DFT results

Compound, Space group, System, Theory, Average distance between B and its 6 nearest neighbours [angstrom]
Sc₄BC, Imma, superlattice period 1 + 1, r2SCAN, 2.390